{"compound": "hydrogenated amorphous silicon carbide (SiC:H) with 42% H (modelled as Si40C44H60)", "system": "one Kr atom, at one cell's bottleneck, centred 1.64 Å from the nearest atom of the undisturbed glass, closest contact Kr to H 2.08 Å", "method": "transition-state theory on r2SCAN+rVV10", "remark": "not checked against measurements; the glass is a bond-switching model; uncertain by an order of magnitude or more; a real film may be far more permeable", "log10 of the permeability in mol/(m s Pa) (that cell's, dilute gas, 25 °C)": -47.6, "log10 of the permeability in mol/(m s Pa) (that cell's, dilute gas, 200 °C)": -35.3, "log10 of the permeability in mol/(m s Pa) (that cell's, dilute gas, 400 °C)": -29.1}
{"compound": "glassy phosphosilicate network of composition Si32P4O74 with 0.125 P atoms per Si", "system": "one Ar atom", "method": "transition-state theory on PBE0-D3(BJ) on r2SCAN+rVV10 geometries", "remark": "not checked against measurements; the glass is a bond-switching model; uncertain by an order of magnitude or more; a real film may be far more permeable", "log10 of the permeability in mol/(m s Pa) (dilute gas, 25 °C, median over 5 cells)": -32.7, "log10 of the permeability in mol/(m s Pa) (dilute gas, 200 °C, median over 5 cells)": -25.8, "log10 of the permeability in mol/(m s Pa) (dilute gas, 400 °C, median over 5 cells)": -22.3, "log10 of the permeability in mol/(m s Pa) (dilute gas, 900 °C, median over 5 cells)": -18.8}
{"compound": "low-density non-crystalline SiO2", "system": "one H2 molecule", "method": "transition-state theory on r2SCAN+rVV10", "remark": "not checked against measurements; the glass is a bond-switching model; may be far too high, as there is hardly a barrier; uncertain by an order of magnitude or more; a real film may be far more permeable; in some cells the top is approximate, as no saddle converged, or one of the path's saddles is unconfirmed, so the barrier may be too low", "log10 of the permeability in mol/(m s Pa) (dilute gas, 25 °C, median over 5 cells)": -12.1, "log10 of the permeability in mol/(m s Pa) (dilute gas, 200 °C, median over 5 cells)": -12.1, "log10 of the permeability in mol/(m s Pa) (dilute gas, 400 °C, median over 5 cells)": -12.0, "log10 of the permeability in mol/(m s Pa) (dilute gas, 900 °C, median over 5 cells)": -11.8}
{"compound": "organosilicate glass (SiCOH) with two methyl groups to three Si (modelled as Si27C18O45H54)", "system": "one CH4 molecule", "method": "transition-state theory on r2SCAN+rVV10", "remark": "not checked against measurements; the glass is a bond-switching model; uncertain by an order of magnitude or more; a real film may be far more permeable; in some cells the gas only turns or shifts at the saddle, or one of the path's saddles is unconfirmed, so the barrier may be too low, or a lower path may be missing, or the top is approximate, as no saddle converged, or what the saddle joins is unconfirmed, or the barrier is only a lower bound for its path", "log10 of the permeability in mol/(m s Pa) (dilute gas, 25 °C, median over 5 cells)": -17.7, "log10 of the permeability in mol/(m s Pa) (dilute gas, 200 °C, median over 5 cells)": -16.4, "log10 of the permeability in mol/(m s Pa) (dilute gas, 400 °C, median over 5 cells)": -15.7}
{"compound": "hydrogenated amorphous silicon carbonitride (SiCN:H) with 39% H (modelled as Si36N22C28H54)", "system": "one H2O molecule, at one cell's bottleneck, in a ring of 13 Si, 10 C and 3 N atoms, centred 1.92 Å from the nearest atom of the undisturbed glass, closest contact H to H 1.95 Å", "method": "transition-state theory on r2SCAN+rVV10", "remark": "not checked against measurements; the glass is a bond-switching model; for the intact gas, which may also react with the glass; uncertain by an order of magnitude or more; a real film may be far more permeable", "log10 of the permeability in mol/(m s Pa) (that cell's, dilute gas, 200 °C)": -16.9, "log10 of the permeability in mol/(m s Pa) (that cell's, dilute gas, 400 °C)": -16.1}
{"compound": "amorphous Si:H at 10 at.% H concentration (cell composition H12Si108)", "system": "one NH3 molecule, at the migration bottleneck of one glass model, centred 1.72 Å from the nearest atom before gas insertion, tightest contact 1.70 Å from guest H to host H", "method": "transition-state theory on r2SCAN+rVV10", "remark": "not checked against measurements; a learned potential made the glass; may hold only below about 10^-5 Pa; for the intact gas, which may also react with the glass; what the saddle joins is unconfirmed; a lower path may be missing; the top is approximate, as no saddle converged; uncertain by an order of magnitude or more; a real film may be far more permeable", "log10 of the permeability in mol/(m s Pa) (that cell's, dilute gas, 25 °C)": -43.0}
{"compound": "borophosphosilicate glass with a 3:2:14 molar ratio of boron to phosphorus to silicon (model composition Si28B6P4O75)", "system": "one CO2 molecule, at one cell's bottleneck, in a ring of 5 Si, 1 B, 1 P and 7 O atoms, centred 2.19 Å from the nearest atom of the undisturbed glass, closest contact O to B 2.41 Å", "method": "transition-state theory on r2SCAN+rVV10", "remark": "not checked against measurements; the glass is a bond-switching model; uncertain by an order of magnitude or more; a real film may be far more permeable", "log10 of the permeability in mol/(m s Pa) (that cell's, dilute gas, 200 °C)": -21.1, "log10 of the permeability in mol/(m s Pa) (that cell's, dilute gas, 400 °C)": -19.5, "log10 of the permeability in mol/(m s Pa) (that cell's, dilute gas, 900 °C)": -17.8}
{"compound": "hybrid organosilica glass (SiCOH) with CH2 substituted for one in four bridging oxygens (simulation cell Si32C16O48H32)", "system": "one NH3 molecule, at the bottleneck of a single glass model, ring made of 8 Si, 3 C and 5 O, centered 2.3 Å from the nearest atom of the undeformed glass, closest gas–glass pair H–H at 1.88 Å", "method": "transition-state theory on r2SCAN+rVV10", "remark": "not checked against measurements; the glass is a bond-switching model; may hold only below about 10^4 Pa; uncertain by an order of magnitude or more; a real film may be far more permeable", "log10 of the permeability in mol/(m s Pa) (that cell's, dilute gas, 25 °C)": -18.5}
{"compound": "amorphous SiOCN with 11 at.% H (Si40O40N18C10H14 model)", "system": "one H2O molecule, one cell's bottleneck, 8 Si/1 C/2 N/5 O ring, center 2.09 Å from nearest pristine-glass atom, min. contact 1.72 Å (H–O)", "method": "transition-state theory on r2SCAN+rVV10", "remark": "not checked against measurements; the glass is a bond-switching model; may hold only below about 10^1 Pa; for the intact gas, which may also react with the glass; uncertain by an order of magnitude or more; a real film may be far more permeable", "log10 of the permeability in mol/(m s Pa) (that cell's, dilute gas, 25 °C)": -13.9}
{"compound": "amorphous silicon oxyfluoride (SiOF) whose F atomic fraction is 7% (represented by Si36F8O68)", "system": "one H2O molecule", "method": "transition-state theory on rev-vdW-DF2 on r2SCAN+rVV10 geometries", "remark": "not checked against measurements; the glass is a bond-switching model; uncertain by an order of magnitude or more; a real film may be far more permeable; in some cells one of the path's saddles is unconfirmed, so the barrier may be too low", "log10 of the permeability in mol/(m s Pa) (dilute gas, 200 °C, median over 5 cells)": -16.4, "log10 of the permeability in mol/(m s Pa) (dilute gas, 400 °C, median over 5 cells)": -15.9, "log10 of the permeability in mol/(m s Pa) (dilute gas, 900 °C, median over 5 cells)": -15.3}
{"compound": "amorphous SiO2 with one OH group to six Si (modelled as Si36O75H6)", "system": "one H2O molecule", "method": "transition-state theory on PBE0-D3(BJ) on r2SCAN+rVV10 geometries", "remark": "not checked against measurements; the glass is a bond-switching model; may hold only below about 10^1 Pa; uncertain by an order of magnitude or more; a real film may be far more permeable; in some cells a lower path may be missing", "log10 of the permeability in mol/(m s Pa) (dilute gas, 25 °C, median over 5 cells)": -20.7}
{"compound": "a-SiCN:H with 21 at.% H (modeled as Si46N32C26H28)", "system": "one H2 molecule", "method": "transition-state theory on rev-vdW-DF2 on r2SCAN+rVV10 geometries", "remark": "not checked against measurements; the glass is a bond-switching model; for the intact gas, which may also react with the glass; uncertain by an order of magnitude or more; a real film may be far more permeable", "log10 of the permeability in mol/(m s Pa) (dilute gas, 25 °C, median over 5 cells)": -30.8, "log10 of the permeability in mol/(m s Pa) (dilute gas, 200 °C, median over 5 cells)": -24.3, "log10 of the permeability in mol/(m s Pa) (dilute gas, 400 °C, median over 5 cells)": -21.0}
{"compound": "amorphous silicon oxycarbide with 9% C and no H (modelled as Si42C10O64)", "system": "one H2 molecule", "method": "transition-state theory on r2SCAN+rVV10", "remark": "not checked against measurements; the glass is a bond-switching model; uncertain by an order of magnitude or more; a real film may be far more permeable", "log10 of the permeability in mol/(m s Pa) (dilute gas, 25 °C, median over 5 cells)": -16.9, "log10 of the permeability in mol/(m s Pa) (dilute gas, 200 °C, median over 5 cells)": -15.5, "log10 of the permeability in mol/(m s Pa) (dilute gas, 400 °C, median over 5 cells)": -14.8, "log10 of the permeability in mol/(m s Pa) (dilute gas, 900 °C, median over 5 cells)": -13.9}
{"compound": "hydrogenated amorphous silicon nitride (SiN:H) with 20% H (modelled as Si44N62H26)", "system": "one Xe atom", "method": "transition-state theory on PBE0-D3(BJ) on r2SCAN+rVV10 geometries", "remark": "not checked against measurements; the glass is a bond-switching model; uncertain by an order of magnitude or more; a real film may be far more permeable", "log10 of the permeability in mol/(m s Pa) (dilute gas, 25 °C, median over 5 cells)": -106.5, "log10 of the permeability in mol/(m s Pa) (dilute gas, 200 °C, median over 5 cells)": -72.6, "log10 of the permeability in mol/(m s Pa) (dilute gas, 400 °C, median over 5 cells)": -55.4}
{"compound": "carbon-doped oxide (SiCOH) with one CH3 for every three Si (amorphous Si30C10O55H30 model)", "system": "one CO molecule, one supercell's bottleneck, ring window of 12 Si + 12 O atoms, centered 1.68 Å from the nearest atom of the guest-free host, minimum contact distance d(O–H) = 2.33 Å", "method": "transition-state theory on r2SCAN+rVV10", "remark": "not checked against measurements; the glass is a bond-switching model; uncertain by an order of magnitude or more; a real film may be far more permeable", "log10 of the permeability in mol/(m s Pa) (that cell's, dilute gas, 25 °C)": -21.0, "log10 of the permeability in mol/(m s Pa) (that cell's, dilute gas, 200 °C)": -18.9, "log10 of the permeability in mol/(m s Pa) (that cell's, dilute gas, 400 °C)": -17.7}
{"compound": "non-crystalline HfSiO4", "system": "one Ne atom", "method": "transition-state theory on rev-vdW-DF2 on r2SCAN+rVV10 geometries", "remark": "not checked against measurements; a learned potential made the glass; uncertain by an order of magnitude or more; a real film may be far more permeable; in some cells the top is approximate, as no saddle converged", "log10 of the permeability in mol/(m s Pa) (dilute gas, 25 °C, median over 5 cells)": -30.3, "log10 of the permeability in mol/(m s Pa) (dilute gas, 200 °C, median over 5 cells)": -24.2, "log10 of the permeability in mol/(m s Pa) (dilute gas, 400 °C, median over 5 cells)": -21.2, "log10 of the permeability in mol/(m s Pa) (dilute gas, 900 °C, median over 5 cells)": -18.0}
{"compound": "amorphous BN with sp² bonding", "system": "one NH3 molecule", "method": "transition-state theory on r2SCAN on r2SCAN+rVV10 geometries", "remark": "not checked against measurements; the glass is a bond-switching model; for the intact gas, which may also react with the glass; uncertain by an order of magnitude or more; a real film may be far more permeable; in some cells a lower path may be missing, or the barrier is only a lower bound for its path, or one of the path's saddles is unconfirmed, so the barrier may be too low", "log10 of the permeability in mol/(m s Pa) (dilute gas, 200 °C, median over 5 cells)": -46.1, "log10 of the permeability in mol/(m s Pa) (dilute gas, 400 °C, median over 5 cells)": -37.2}
{"compound": "amorphous hydrogenated carbon (a-C:H) containing 36 at.% hydrogen (C96H54 model)", "system": "one Xe atom", "method": "transition-state theory on PBE0-D3(BJ) on r2SCAN+rVV10 geometries", "remark": "not checked against measurements; the glass is a bond-switching model; uncertain by an order of magnitude or more; a real film may be far more permeable; in some cells the gas is partly an ion, which semilocal DFT favours", "log10 of the permeability in mol/(m s Pa) (dilute gas, 25 °C, median over 5 cells)": -82.7, "log10 of the permeability in mol/(m s Pa) (dilute gas, 200 °C, median over 5 cells)": -57.4, "log10 of the permeability in mol/(m s Pa) (dilute gas, 400 °C, median over 5 cells)": -44.6}
{"compound": "OSG network (SiCOH) of composition Si22C22O33H66 with as many CH3 groups as silicon atoms", "system": "one H2O molecule", "method": "transition-state theory on PBE0-D3(BJ) on r2SCAN+rVV10 geometries", "remark": "not checked against measurements; the glass is a bond-switching model; uncertain by an order of magnitude or more; a real film may be far more permeable; in some cells a lower path may be missing", "log10 of the permeability in mol/(m s Pa) (dilute gas, 200 °C, median over 5 cells)": -14.5, "log10 of the permeability in mol/(m s Pa) (dilute gas, 400 °C, median over 5 cells)": -14.5}
{"compound": "non-crystalline ZrO2", "system": "one Ar atom, single-cell bottleneck in a ring containing 5 zirconium and 5 oxygen atoms, center-to-nearest-atom distance 1.39 Å in the pristine glass, closest approach 2.55 Å between Ar and O", "method": "transition-state theory on r2SCAN+rVV10", "remark": "not checked against measurements; a learned potential made the glass; bonds of the glass change; a lower path may be missing; uncertain by an order of magnitude or more; a real film may be far more permeable", "log10 of the permeability in mol/(m s Pa) (that cell's, dilute gas, 25 °C)": -107.4, "log10 of the permeability in mol/(m s Pa) (that cell's, dilute gas, 200 °C)": -73.0, "log10 of the permeability in mol/(m s Pa) (that cell's, dilute gas, 400 °C)": -55.5}
{"compound": "non-crystalline HfAl2O5", "system": "one H2O molecule", "method": "transition-state theory on r2SCAN+rVV10", "remark": "not checked against measurements; a learned potential made the glass; for the intact gas, which may also react with the glass; may be too low, as a cell with no path isn't counted; uncertain by an order of magnitude or more; a real film may be far more permeable; in some cells the gas reacts beyond the saddle", "log10 of the permeability in mol/(m s Pa) (dilute gas, 200 °C, median over 2 cells)": -34.5, "log10 of the permeability in mol/(m s Pa) (dilute gas, 400 °C, median over 2 cells)": -29.1}
{"compound": "non-crystalline Si4O5N2", "system": "one Ne atom", "method": "transition-state theory on rev-vdW-DF2 on r2SCAN+rVV10 geometries", "remark": "not checked against measurements; a learned potential made the glass; uncertain by an order of magnitude or more; a real film may be far more permeable; in some cells the top is approximate, as no saddle converged, or the barrier is only a lower bound for its path", "log10 of the permeability in mol/(m s Pa) (dilute gas, 25 °C, median over 5 cells)": -27.4, "log10 of the permeability in mol/(m s Pa) (dilute gas, 200 °C, median over 5 cells)": -22.3, "log10 of the permeability in mol/(m s Pa) (dilute gas, 400 °C, median over 5 cells)": -19.7, "log10 of the permeability in mol/(m s Pa) (dilute gas, 900 °C, median over 5 cells)": -17.0}
{"compound": "non-crystalline AlN", "system": "one Ar atom", "method": "transition-state theory on rev-vdW-DF2 on r2SCAN+rVV10 geometries", "remark": "not checked against measurements; a learned potential made the glass; uncertain by an order of magnitude or more; a real film may be far more permeable; in some cells a lower path may be missing, or one of the path's saddles is unconfirmed, so the barrier may be too low", "log10 of the permeability in mol/(m s Pa) (dilute gas, 25 °C, median over 5 cells)": -139.4, "log10 of the permeability in mol/(m s Pa) (dilute gas, 200 °C, median over 5 cells)": -93.2, "log10 of the permeability in mol/(m s Pa) (dilute gas, 400 °C, median over 5 cells)": -69.8}
{"compound": "silicon-rich hydrogenated amorphous silicon nitride (SiN:H) with 13% H (modelled as Si52N56H16)", "system": "one H2O molecule", "method": "transition-state theory on r2SCAN on r2SCAN+rVV10 geometries", "remark": "not checked against measurements; the glass is a bond-switching model; may hold only below about 10^4 Pa; for the intact gas, which may also react with the glass; may be too low, as a cell with no path isn't counted; uncertain by an order of magnitude or more; a real film may be far more permeable", "log10 of the permeability in mol/(m s Pa) (dilute gas, 25 °C, median from one cell)": -91.8}